## CoPtCu5 (space group Cm)
DFT-LDA results
DOS near EF (about ±0.2 eV): 0.735 states/eV per atom
DOS spin polarization near EF: -52.46 %
maximum atom-resolved spin moment: 1.446 μ_B

## La3Ru2NiSn3 (space group P-62m)
GGA-PBEsol results
DOS near EF (about ±0.2 eV): 0.638 states/eV per atom

## TiRh2Al (space group Fm-3m), on the lattice of TiCo2Al
HSE results
DOS near EF (about ±0.2 eV): 0.413 states/eV per atom
average Fermi velocity: 4.928 10⁵ m/s

## Ta2WMo6 (space group C2/m), under uniaxial strain of +2% in the [001] direction
r²SCAN results
DOS near EF (about ±0.2 eV): 0.460 states/eV per atom
strain energy per atom: 5.916 meV per atom
uniaxial stress (tension positive): 5.921 GPa

## Sc2W (space group I4/mmm)
AM05 results
DOS near EF (about ±0.2 eV): 1.524 states/eV per atom
average Fermi velocity: 3.044 10⁵ m/s

## AuCu3-type UAl3
r²SCAN results
remark: not the ground state
DOS near EF (about ±0.2 eV): 0.656 states/eV per atom
DOS spin polarization near EF: 39.94 %
maximum atom-resolved spin moment: 2.236 μ_B

## Sb4As2TeS3 (space group Cm), -1.6% uniaxial strain along [010]
rev-vdW-DF2 results
DOS near EF (about ±0.2 eV): 0.033 states/eV per atom
strain energy per atom: 1.300 meV per atom
uniaxial stress (tension positive): -0.992 GPa

## HfRhPdZn (space group I-4m2)
DFT-LDA results
DOS near EF (about ±0.2 eV): 0.321 states/eV per atom
average Fermi velocity: 6.336 10⁵ m/s

## Zr3MnAl3Si2 (space group P-62m)
HSE results
DOS near EF (about ±0.2 eV): 0.302 states/eV per atom
G_VRH: 95.93 GPa
polycrystalline Young's modulus (Hill): 233.4 GPa
second-order elastic constant C11: 238.6 GPa
second-order elastic constant C12: 82.47 GPa
second-order elastic constant C13: 83.66 GPa

## Y5CoHg4 (space group P4/mmm)
GGA-PBEsol results
DOS near EF (about ±0.2 eV): 0.919 states/eV per atom
DOS spin polarization near EF: -2.01 %
maximum atom-resolved spin moment: 0.984 μ_B

## Mg2Y3Sn (space group P-3m1)
rSCAN results
DOS near EF (about ±0.2 eV): 0.608 states/eV per atom

## Ni4SnSb (space group P4mm), +3% shear strain between [001] and [110]
r²SCAN+rVV10 results
DOS near EF (about ±0.2 eV): 0.651 states/eV per atom
strain energy per atom: 1.804 meV per atom
shear stress τ: 1.334 GPa